Calculated properties

Calculations on a wurtzite Al0.67Sc0.33N(0001) film sandwiched between two W(110) electrodes under short-circuit boundary conditions (8 cation planes thick, ordered alloy with zigzag chains of the rarer cation, bcc W strained to fit the film, abrupt single-domain model, polarized from bottom to top, with one N moved from the film's outermost layer into the electrode at the bottom interface, one per 83 Å², neutral cell, planes counted from the interface that the polarization points away from) with r2SCAN+rVV10 (remark: not checked against measurements) yield a defect-induced band shift relative to the Fermi level in cation plane 7 of 0.02 eV and a defect-induced band shift relative to the Fermi level in cation plane 8 of 0.01 eV.

With r2SCAN+rVV10, we obtain for a metal-ferroelectric-metal stack of (001)-oriented Pca2_1 ZrO2 and Co-terminated CoSi2(001) at zero bias (8 cation planes thick, fluorite-type CoSi2 strained to fit the film, abrupt single-domain model, polarization counted from cubic fluorite, polarized from bottom to top, with one O moved from the film's outermost layer into the electrode at the top interface, one per 53 Å², neutral cell, planes counted from the interface that the polarization points away from) (remark: not checked against measurements) a defect-induced band shift relative to the Fermi level in cation plane 7 of -0.15 eV and a defect-induced band shift relative to the Fermi level in cation plane 8 of 0.01 eV.